Simulation summary

clean In2O3(111) (bixbyite, space group Ia-3), N atom (bonded to 2 C and Hf, and to In of the surface; one of 2 alike) of intact adsorbed HfCp(NMe2)3, at a coverage of 0.56/nm² / HSE06 ΔSCF on r2SCAN+rVV10 geometries (remark: its lab check passed, but had no case like this; at best metastable, as a reacted form is lower) / N 1s BE (vs. E_vac of the adsorbate-free surface, one-point calibration to experiment) 403.78 eV
GaInSSe2 monolayer (α-In2Se3 type, Se-Ga-S-In-Se bottom to top), reversed form, fourfold metal above, in the cell of the polar form with fourfold metal below / PBEsol with spin-orbit coupling (remark: not checked against measurements) / Γ-point valence band edge referenced to the upper vacuum level -5.307 eV / zone-center conduction-band minimum (CBM) measured from the upper-surface vacuum level -3.918 eV
AlCl2I* → AlCl2* + I* step on the (001) face of Al/Cu-terminated η2-CuAl, indexed with b < c < a / RPBE//rev-vdW-DF2 (remark: this method puts whole depositions too far uphill) / ΔE of reaction with adsorbates at infinite separation 0.13 eV
a-InGaZnO4 cooled at a rate of 270 × 10¹² K/s, H atom (neighbours In at 1.88 Å (which has 5 O), Ga at 2.08 Å (3 O), In at 2.32 Å (3 O); nearest O at 2.72 and 2.74 Å) at an O vacancy holding one H (charge 0; as H on metal; the missing O was bonded to 2 In and 1 Ga; nearest metals In at 2.0 Å, In at 2.1 Å, Ga at 2.2 Å, Ga at 3.4 Å and In at 3.5 Å) / HSE06 on r2SCAN geometries (remark: a learned potential made the glass; the structure isn't a minimum in HSE06; this form is never the stable one in HSE06) / s-orbital spin population in the atom's PAW sphere 0.045 electrons